First-principles data

| Formula | Symmetry | System | Theory | Remark | Result |
|---|---|---|---|---|---|
| amorphous oxide with a metal composition of In:Ga:Zn = 2:1:2 | - | Ga atom (bonded to 4 O at 1.81 to 1.86 Å), defect-free, quenched sample 5 | r²SCAN with semicore states | such values missed their lab check; a learned potential made the glass | quadrupole coupling C_Q of ⁷¹Ga -12.0 MHz |
| platinum dialuminide | Fm$\bar{3}$m | chlorine interstitial defect ($\mathrm{Cl_{i}}$), most stable site, Cl takes a site of Pt and pushes that atom out, Cl next to 8 Al, host Pt displaced off the lattice sites | r2SCAN meta-GGA | - | shortest Cl-Al distance 2.59 Å; distance of Cl from the nearest ideal Pt site (a vacated one) 0.59 Å |